{"compound": "β-Si₃N₄(0001) (6.0 NH₂/nm², 6.0 NH/nm²)", "system": "surface N atom (bonded to 2 H and 2 Si; donating 2 H bonds to N; 1.4 Å below the adsorbate-free surface's top heavy atom) beside the adsorbed product of the step N-MoCl4* + N2H4 → N-MoCl3(NHNH2)* + HCl (earlier: MoCl5 binds at N-H and loses Cl as HCl), θ = 0.67 nm⁻²", "method": "r²SCAN on r²SCAN+rVV10 geometries", "remark": "the product may have lower forms", "N Bader charge (ground state) [e]": -1.85, "QTAIM charge of N in the presence of the core hole, including the hole's charge [e]": -1.55}